Simulation summary

Compound & System & Functional & Remark & Mean reaction energy (from zero up to this coverage) [eV] \\
\hline
(2×1) Si(100) with H on every dimer atom, one each, after 6.8 nm⁻² of the H is displaced by Br & reaction H(surface) + 1/2 Br2(g) → Br(surface) + 1/2 H2(g), simulation cell with a 1.18 nm² cross-section parallel to the surface & r2SCAN+rVV10 & this method missed its lab check on metals & -1.38 \\